Calculated properties

## thermal atomic layer deposition of Ir by sequential exposure of Ir(211) to (η⁵-C₅H₅)Ir(C₂H₄)₂ and H2, doses: 10 Pa for 2 s then 100 Pa for 10 s, with 5 s purges
a mean-field microkinetic model on optB88-vdW//rev-vdW-DF2 (worse than guessing on published processes) results
remark: this model missed its lab check; every site acts as a step edge in the model; the precursor already loosens a ligand as it lands; the model has no sink for the precursor's carbon, so any that stays limits growth; self-limited growth
net Ir atom uptake per ALD cycle at 100 °C: 7.2 atoms/nm²
net Ir atom uptake per ALD cycle at 200 °C: 0.87 atoms/nm²
net Ir atom uptake per ALD cycle at 300 °C: 12 atoms/nm²
net Ir atom uptake per ALD cycle at 400 °C: 5.9 atoms/nm²

## AB-type thermal ALD process (A = Ir(acac)(CO)2, B = SiH3N(CH3)2) for IrSi on Si-terminated IrSi(011) in the b < a < c setting, doses: 10 Pa for 2 s then 100 Pa for 10 s, with 5 s purges, acac: acetylacetonate
a mean-field microkinetic model on r2SCAN+rVV10//rev-vdW-DF2 (worse than guessing on published processes) results
remark: this model missed its lab check; growth from the precursor alone may be false; the precursor already loosens a ligand as it lands; the model has no sink for the precursor's carbon, so any that stays limits growth; saturation is unsure, as dense layers rebuild the surface; no growth of IrSi; that may be false, as this functional puts deposition too far uphill
net Ir atom uptake per ALD cycle at 100 °C: 0.00 atoms/nm²
net Si atom uptake per ALD cycle at 100 °C: 0.00 atoms/nm²